Calculated properties

With DFT-PBEsol, we obtain for a neutral Sc monovacancy (V_{Sc}) in ScHfZn₂ (space group P4/mmm) (32-atom cell, from the pure elements) a formation energy of 2.39 eV.